| formula | case | functional | remark | result |
|---|---|---|---|---|
| initially bare GaAs(110) surface at HCl coverage of 0.7 nm⁻² | reaction HCl(g) → HCl(surface, split or whole), surface area of 1.35 nm² per cell | r2SCAN+rVV10 | this method missed its lab check on metals | avg. reaction energy, zero to current coverage -1.32 eV |
| amorphous indium gallium oxide with an atomic In:Ga ratio of 1:5 | O atom (bonded to 3 Ga; 3.74 Å from the defect) at an O vacancy with one H 2.8 Å away (charge -1; as H on metal; the missing O was bonded to 3 Ga; the metals nearest to the vacant site are Ga at 1.5 Å, Ga at 1.7 Å, Ga at 2.2 Å, Ga at 3.2 Å and Ga at 3.3 Å) | DFT (r2SCAN) | not checked against measurements; a learned potential made the glass; metals trap two of the electrons, and in HSE06 such forms are almost never as stable as charge +1; without the cell's charged background, about 0.2 eV higher per unit of positive charge; with the core hole its sign may differ | O 1s binding energy shift in the initial-state approximation, relative to the O mean in the pristine film 0.12 eV; change in the atom's initial-state O 1s binding energy on introducing the defect 0.33 eV |
| amorphous In-Zn oxide (In:Zn = 1:3) | O atom (neighbours Zn at 1.92 Å (which has 4 O), Zn at 1.93 Å (4 O), Zn at 1.96 Å (3 O), Zn at 1.97 Å (4 O); 2.51 Å from the defect) at an O vacancy holding two H (charge 0; as two H on metals; the missing O was bonded to 1 In and 3 Zn; nearest metals In at 2.0 Å, Zn at 2.1 Å, Zn at 2.1 Å, Zn at 2.3 Å and In at 3.3 Å) | r2SCAN ΔSCF | not checked against measurements; a learned potential made the glass | core-electron binding energy shift ΔCEBE of O 1s from the O mean in the defect-free film -0.41 eV |
| alpha-quartz SiO2 | substitutional Ir on the Si site, charge -2, spin 1/2, about C1 symmetry, nucleus: O with 1 Si at 1.58 Å and 1 Ir at 1.98 Å, 1.98 Å from the atom with the most spin | PBEsol on HSE06 geometries | - | isotropic hyperfine parameter a for ¹⁷O -4.78 MHz; A_dip(¹⁷O) (A∥ = A_iso + 2A_dip) -17.2 MHz; ¹⁷O quadrupolar coupling constant C_Q -4.12 MHz; site spin magnetisation (Voronoi-cell integration) 0.107 electrons |
| 2H-AlN | substitutional Mo on the Al site, charge 0, spin 1/2, about Cs symmetry, nucleus: Mo with 5 N at 1.98 to 2.63 Å, part of the defect and with the most spin | DD-PBE0 on HSE06 geometries | not checked against measurements; the ground state is unsure | ⁹⁵Mo quadrupolar coupling constant C_Q -4.42 MHz |
| ZnF2 surface with (110) orientation | reaction Zn(OH)* + F* → Zn vacancy + ZnF(OH)(g) at a top Zn atom (originally bonded to 5 F), surface area of 1.65 nm² per cell | HSE06-D3(BJ)//r2SCAN+rVV10 | not checked against measurements | desorption energy of the volatile etch product 3.85 eV |
| gaseous ZrH2 | name: zirconium dihydride | binary-encounter-Bethe (BEB) theory on G0W0 levels//ωB97X-D3(BJ) | not checked against measurements | Maxwellian EII rate coefficient at kT_e = 2 eV 1.1e-15 m³/s; Maxwellian EII rate coefficient at kT_e = 3 eV 5.7e-15 m³/s; Maxwellian EII rate coefficient at kT_e = 5 eV 2.4e-14 m³/s; Maxwellian EII rate coefficient at kT_e = 10 eV 8.3e-14 m³/s |
| a shorted capacitor of polar (Pca21) Hf0.5Zr0.5O2 (001) between Mo(110) electrodes | 8 cation planes thick, ordered alloy, bcc Mo strained to fit the film, abrupt single-domain model, polarization counted from cubic fluorite, with Zn in place of all the outermost cations and 1 O removed for each outermost cation at its top interface, polarized toward the top interface | RPBE on r2SCAN+rVV10 geometries | the same calculation in HSE06 missed its lab check; the film became distorted at an interface | conduction-band offset from the electrode Fermi level (P away from the interface) 1.46 eV; electron injection barrier at the electrode to which the polarization points 1.52 eV; hole SBH at the interface on the tail side of the polarization vector 2.66 eV; Schottky barrier for holes Φ_Bp (P toward the contact) 2.59 eV |
| monoclinic HfO2 | Ta–La defect pair (Ta_Hf–La_Hf), charge +1, spin 1/2, about C1 symmetry, nucleus: Hf with 7 O at 2.00 to 2.42 Å, 2.09 Å from the atom with the most spin | PBEsol on HSE06 geometries | the isotropic part lacks core polarization | isotropic hyperfine coupling constant of ¹⁷⁷Hf -16.0 MHz; ¹⁷⁷Hf dipolar HFC A_dip (A∥ = A_iso + 2A_dip) -0.95 MHz |
| vertically stacked bilayer of PtSSe over PtS2 (PtSSe ordered Se-Pt-S from below) at the midway point between AbC AbC and AbC BcA stacking | site letters run upward, cations lowercase and anions uppercase, layers constrained to equal in-plane lattice constants | DFT (LDA) | not checked against measurements | bilayer energy minus that of the AbC AbC stacking sequence 72.75 meV per unit cell; spacing of the atomic planes bounding the van der Waals gap 2.926 angstrom; potential step (top vacuum minus bottom vacuum) -491.2 mV |
| clean bixbyite-type In2O3(111) | etch step *OH + *OH → *O + H2O(g) (H2O forming from OH and a neighbouring OH; once the site has reacted with 2 HBr), simulation cell of 1.78 nm² | r2SCAN+rVV10 | the initial surface may have a lower form | zero point correction to the reaction barrier -0.07 eV; ΔZPE (separated products minus reactants) -0.09 eV |
| the reaction SiCH3* → CH3* + Si* on Si/Ti-terminated Ti5Si3(0001) | - | RPBE//rev-vdW-DF2 | the program warned about an electronic state; the barrier may be too low, as DFT didn't follow the whole path | energy barrier for the surface reaction from the adsorbed initial state 1.07 eV |